NbRh$_{2}$Zn [#139] | r²SCAN | density of states within about 0.2 eV of the Fermi level 0.349 states/eV per atom | mean Fermi velocity 5.924 10⁵ m/s
Co$_{2}$Ni (101) surface [#141], film thickness 10.3 Å | EV93 | density of states within about 0.2 eV of the Fermi level 1.070 states/eV per atom | spin polarisation near the Fermi level -78.33 % | largest spin moment on one atom 1.950 μB
SrMg4 [I4/m], (110) surface, 20.3 Å film | r²SCAN | density of states within about 0.2 eV of the Fermi level 0.597 states/eV per atom
Zr$_{2}$N$_{2}$Te [#194] | GGA-PBEsol | density of states within about 0.2 eV of the Fermi level 0.123 states/eV per atom | shear modulus (Hill average) 65.31 GPa | Young's modulus (Hill average) 169.9 GPa | elastic constant C11 235.7 GPa | elastic constant C12 133.7 GPa | elastic constant C13 84.95 GPa
Ga$_{2}$Sn$_{2}$Bi (100) surface [#127], film thickness 12.8 Å | MS1 (remark: doubtful) | density of states within about 0.2 eV of the Fermi level 0.379 states/eV per atom
Hf$_{6}$N$_{5}$ (110) surface [#12], film thickness 13.7 Å | AM05 | density of states within about 0.2 eV of the Fermi level 0.407 states/eV per atom
SrNi$_{2}$In$_{2}$, (001)-oriented film, around 10 Å in thickness, indices relative to the ordered structure's axes, outermost In exchanged for Al | HSE | density of states within about 0.2 eV of the Fermi level 0.565 states/eV per atom
Ir$_{4}$Rh (10$\bar{1}$1) surface [#166], film thickness 4.7 Å | r2SCAN+SOC | density of states within about 0.2 eV of the Fermi level 1.315 states/eV per atom
Sr5Ca2 [C2/c], (001) surface, 10.6 Å film | r²SCAN (remark: doubtful) | density of states within about 0.2 eV of the Fermi level 1.417 states/eV per atom
FeRh5Pt4 [P4/mmm], (110) surface, 7.7 Å film | r²SCAN (remark: not the ground state) | density of states within about 0.2 eV of the Fermi level 1.413 states/eV per atom | spin polarisation near the Fermi level -1.77 % | largest spin moment on one atom 3.489 μB
Ta$_{5}$WRu$_{4}$ [#123] | r2SCAN+D3(BJ) | density of states within about 0.2 eV of the Fermi level 0.944 states/eV per atom
CrRh$_{2}$, (010)-oriented film, t$_{film}$ ≈ 14 Å, surface ∥ parent {10-10}_hex | HSE | density of states within about 0.2 eV of the Fermi level 0.854 states/eV per atom
CaNiAl (010) surface [#57], film thickness 7.5 Å | GGA-PBEsol | density of states within about 0.2 eV of the Fermi level 0.451 states/eV per atom
ScAu$_{3}$ (001) surface [#59], film thickness 5.0 Å | TM (remark: doubtful) | density of states within about 0.2 eV of the Fermi level 0.491 states/eV per atom
WMoIrAg [Pmm2], (010) surface, 11.2 Å film | HSE | density of states within about 0.2 eV of the Fermi level 0.647 states/eV per atom
Mn$_{3}$Fe$_{4}$Co$_{2}$Ni (110) surface [#47], film thickness 8.0 Å | r²SCAN | density of states within about 0.2 eV of the Fermi level 0.768 states/eV per atom | spin polarisation near the Fermi level -57.53 % | largest spin moment on one atom 3.643 μB
Ag$_{4}$Cu (110) surface [#47], film thickness 6.8 Å | GGA-PBEsol (remark: doubtful) | density of states within about 0.2 eV of the Fermi level 0.346 states/eV per atom
YbAu3 [Pmmn], (001) surface, 15.6 Å film | HSE (remark: doubtful) | density of states within about 0.2 eV of the Fermi level 0.297 states/eV per atom
RhAg8 [I4/mmm], (100) surface, 8.5 Å film | r²SCAN (remark: doubtful) | density of states within about 0.2 eV of the Fermi level 0.291 states/eV per atom
Co$_{3}$PtNi$_{2}$ (11$\bar{2}$0) surface [#156], film thickness 7.7 Å | HSE (remark: doubtful: the run may have ended in a false, metastable or unconverged electronic or spin state) | density of states within about 0.2 eV of the Fermi level 0.232 states/eV per atom | spin polarisation near the Fermi level 10.99 %
Y$_{3}$Pd$_{2}$Zn (10$\bar{1}$0) surface [#164], film thickness 12.8 Å | HISS | density of states within about 0.2 eV of the Fermi level 0.513 states/eV per atom
Cu [R-3m] | r²SCAN | density of states within about 0.2 eV of the Fermi level 0.296 states/eV per atom | mean Fermi velocity 10.34 10⁵ m/s
ScPdIn2 [C2/m], (110) surface, 6.7 Å film | r2SCAN+D3(BJ) (remark: doubtful) | density of states within about 0.2 eV of the Fermi level 0.792 states/eV per atom
LaTaSi$_{3}$ (11$\bar{2}$0) surface [#194], film thickness 12.4 Å | optB88-vdW | density of states within about 0.2 eV of the Fermi level 0.604 states/eV per atom